With DFT-PBEsol, we obtain for InLa$_{3}$NiS$_{6}$Sb (space group P1) (close pair) (remark: not the ground state; doubtful: the moment doesn't fit the electron count, so bands are partly filled on this k-mesh) a net spin magnetisation per cell of 3.185 μB and a maximum spin magnetic moment on a single atom of 1.027 μB.
Calculations on a neutral Cu interstitial in BeY3CrS7 (space group P63) (24-atom cell) with DFT-PBEsol (remark: not the ground state; doubtful: the moment doesn't fit the electron count, so bands are partly filled on this k-mesh) yield a net spin magnetisation per cell of 5.445 μB and a maximum spin magnetic moment on a single atom of 2.414 μB.
With r2SCAN+rVV10, we obtain for a chromium atom occupying a germanium lattice site (CrGe) in half-Heusler GePtTi (1 in 8) a net spin magnetisation per cell of 2 μB and a maximum spin magnetic moment on a single atom of 3.181 μB.
With DFT-r2SCAN, we obtain for a neutral vacancy on the aluminum sublattice (VAl) (site 1 of 2) in Al$_{4}$Ga$_{2}$P$_{3}$Sb$_{3}$ (space group P$\bar{4}$m2) (24-atom cell) (remark: doubtful: the moment doesn't fit the electron count, so bands are partly filled on this k-mesh) a net spin magnetisation per cell of 0.704 μB and a maximum spin magnetic moment on a single atom of 0.091 μB.
With mBEEF, we obtain for a neutral vacancy on the uranium sublattice (VU) in beta-CdO$_{4}$U (24-atom cell) (remark: doubtful: the moment doesn't fit the electron count, so bands are partly filled on this k-mesh) a net spin magnetisation per cell of 2.472 μB and a maximum spin magnetic moment on a single atom of 0.849 μB.
With DFT-r2SCAN, we obtain for a rhodium atom occupying an iron lattice site (RhFe) in FeLa$_{2}$LiO$_{6}$ (space group R$\bar{3}$) (1 in 4) (remark: not the ground state) a net spin magnetisation per cell of 11 μB and a maximum spin magnetic moment on a single atom of 2.457 μB.
With r2SCAN+D3(BJ), we obtain for Rh substituting for Mo in 3R-MoS2 (space group R3m) (1 in 16) a net spin magnetisation per cell of 3 μB and a maximum spin magnetic moment on a single atom of 0.605 μB.
With AM05, we obtain for a phosphorus atom occupying an oxygen lattice site (PO) (next to 2 Mg) in Ac$_{2}$MgO$_{4}$ (space group I4/mmm) (1 in 20) a net spin magnetisation per cell of 1 μB and a maximum spin magnetic moment on a single atom of 0.283 μB.
With MS1, we obtain for an erbium substitutional on indium in trigonal InSb (space group No. 156) (substitution level 1/18) a net spin magnetisation per cell of 2.958 μB and a maximum spin magnetic moment on a single atom of 2.758 μB.
Calculations on an arsenic atom occupying a sulfur lattice site (AsS) in Ag$_{2}$HgS$_{2}$Se$_{2}$Sn (space group Fmm2) (25% As) with rev-vdW-DF2 (remark: doubtful) yield a net spin magnetisation per cell of 0.000 μB and a maximum spin magnetic moment on a single atom of 0.000 μB.
Calculations on a neutral vacancy on the germanium sublattice (VGe) (site 1 of 2) in Ge$_{2}$O$_{8}$TaY (space group I$\bar{4}$m2) (36-atom cell) with DFT-r2SCAN yield a net spin magnetisation per cell of 4 μB and a maximum spin magnetic moment on a single atom of 0.692 μB.
With TM, we obtain for a chlorine atom occupying an oxygen lattice site (ClO) in CmO$_{2}$ (space group Fm$\bar{3}$m) (1 in 16) a net spin magnetisation per cell of 49 μB and a maximum spin magnetic moment on a single atom of 6.196 μB.
Calculations on Cd substituting for In in In2SnTe (space group I-42d) (1 in 16) with DFT-r2SCAN (remark: doubtful: the moment doesn't fit the electron count, so bands are partly filled on this k-mesh) yield a net spin magnetisation per cell of 0.739 μB and a maximum spin magnetic moment on a single atom of 0.082 μB.
With DFT-r2SCAN, we obtain for an arsenic atom occupying a germanium lattice site (AsGe) in Fe$_{13}$Ge$_{3}$ (space group Pm$\bar{3}$m) (1 in 6) (remark: doubtful) a net spin magnetisation per cell of 66.52 μB.
Calculations on a neutral Ga-on-Te antisite in a sheet of Ga2TeSe (32-atom cell) with DFT-r2SCAN yield a net spin magnetisation per cell of 1 μB and a maximum spin magnetic moment on a single atom of 0.128 μB.
With WC, we obtain for a neutral As vacancy in AlB2PAs2 (space group Imm2) (30-atom cell) a net spin magnetisation per cell of 1 μB and a maximum spin magnetic moment on a single atom of 0.060 μB.
Calculations on an aluminum atom occupying a nickel lattice site (AlNi) in BaNiP$_{2}$Ti (space group I$\bar{4}$m2) (1 in 5) with DFT-PBEsol (remark: doubtful) yield a net spin magnetisation per cell of 0.331 μB and a maximum spin magnetic moment on a single atom of 0.034 μB.
Calculations on a copper atom occupying a nickel lattice site (CuNi) in BaCo$_{3}$NiO$_{8}$ (space group R$\bar{3}$m) (1 in 4) with EV93 yield a net spin magnetisation per cell of 7.002 μB and a maximum spin magnetic moment on a single atom of 0.870 μB.
With rev-vdW-DF2, we obtain for an iridium atom occupying a nickel lattice site (IrNi) in CdI2-type nickel(IV) oxide (1 in 9) a net spin magnetisation per cell of 0.909 μB and a maximum spin magnetic moment on a single atom of 0.427 μB.
Calculations on a bismuth atom occupying a hafnium lattice site (BiHf) in hafnium germanate (space group C2/c) (1 in 4) with SCAN+rVV10 yield a net spin magnetisation per cell of 0.957 μB and a maximum spin magnetic moment on a single atom of 0.226 μB.
With DFT-r2SCAN, we obtain for an indium atom occupying a cadmium lattice site (InCd) (next to 3 S and 1 Te) in Cd$_{2}$MgSTe$_{2}$ (space group P3m1) (1 in 8) (remark: doubtful: the moment doesn't fit the electron count, so bands are partly filled on this k-mesh) a net spin magnetisation per cell of 0.556 μB and a maximum spin magnetic moment on a single atom of 0.135 μB.
Calculations on a nitrogen atom occupying an oxygen lattice site (NO) (site 11 of 14) in lanthanum pyrosilicate (space group P1) (1 in 28) with DFT-PBEsol yield a net spin magnetisation per cell of 1 μB.
Calculations on an iron atom occupying a manganese lattice site (FeMn) (5-fold site) in trimanganese dinitride (space group P4/mmm) (1 in 24) with DFT-HSE06 yield a net spin magnetisation per cell of 0.987 μB and a maximum spin magnetic moment on a single atom of 3.881 μB.
With TASK, we obtain for a niobium atom occupying a bismuth lattice site (NbBi) (site 1 of 2) in beta-bismuth orthotantalate (1 in 4) a net spin magnetisation per cell of 2 μB.
Calculations on a neutral vacancy on the selenium sublattice (VSe) (next to 1 Mn and 2 Sn) in a sheet of MnSe$_{4}$Sn (36-atom cell) with DFT (LDA) (remark: doubtful) yield a net spin magnetisation per cell of 15.98 μB.
Calculations on a cadmium atom occupying a cobalt lattice site (CdCo) in Ba$_{2}$CoO$_{6}$Re (space group Fm$\bar{3}$m) (1 in 4) with PBEsol+U (remark: not the ground state) yield a net spin magnetisation per cell of 7 μB and a maximum spin magnetic moment on a single atom of 2.277 μB.
Calculations on a gallium atom occupying a ruthenium lattice site (GaRu) in Ba$_{2}$LaO$_{6}$Ru (space group R$\bar{3}$) (1 in 4) with DFT-PBEsol (remark: not the ground state) yield a net spin magnetisation per cell of 7 μB and a maximum spin magnetic moment on a single atom of 1.276 μB.
With AM05, we obtain for a tin atom occupying an antimony lattice site (SnSb) (site 1 of 2) in FrRbSb$_{3}$ (space group Fmmm) (1 in 18) (remark: doubtful: the moment doesn't fit the electron count, so bands are partly filled on this k-mesh) a net spin magnetisation per cell of 0.736 μB and a maximum spin magnetic moment on a single atom of 0.108 μB.
With HSEsol, we obtain for a neutral Fe-on-Ga antisite in Cr2FeGaN (space group P4/mmm) (30-atom cell) a net spin magnetisation per cell of 53.81 μB and a maximum spin magnetic moment on a single atom of 3.139 μB.
With DFT-r2SCAN, we obtain for a nitrogen atom occupying an oxygen lattice site (NO) (2-fold site) in silver orthoarsenate (space group P$\bar{1}$) (1 in 16) (remark: doubtful) a net spin magnetisation per cell of 1 μB.
With DFT-HSE06, we obtain for a lead atom occupying a silver lattice site (PbAg) in Ag$_{2}$F$_{6}$Ir (space group P$\bar{3}$1m) (16.7% Pb) a net spin magnetisation per cell of 2 μB and a maximum spin magnetic moment on a single atom of 0.416 μB.
Calculations on a neutral zinc-on-manganese antisite defect (ZnMn) in F$_{4}$MnZn (space group Pnc2) (24-atom cell) with DFT-PBEsol (remark: not the ground state) yield a net spin magnetisation per cell of 15 μB and a maximum spin magnetic moment on a single atom of 4.322 μB.